Computed values

| crystal | space group | method | mass density [g/cm3] | energy above the convex hull of competing phases [meV atom⁻¹] | cohesive energy Ec [eV/atom] |
|---|---|---|---|---|---|
| Ca3CdS4 | Pm-3m | r²SCAN+rVV10 | 3.38 | 29 | 4.57 |
| Sc₁₂Co₂IrSnSi₂ | Immm, no. 71 | DFT-r2SCAN | 4.67 | -7 | 4.89 |